cubic AuAgSc2 in No. 225, 197Au Mössbauer effect
functional: DFT (r2SCAN)
quadrupole splitting (QS) at the Au site: 0.00 mm/s

cubic AuCo5S8 in No. 216, 197Au Mössbauer effect
functional: DFT (r2SCAN)
quadrupole splitting (QS) at the Au site: 0.00 mm/s

MnAuSb in F-43m, 197Au Mössbauer spectrum
functional: DFT (r2SCAN)
quadrupole splitting (QS) at the Au site: 0.00 mm/s

cubic AuBa4 in No. 221, 197Au Mössbauer effect
functional: DFT (r2SCAN)
quadrupole splitting (QS) at the Au site: 0.00 mm/s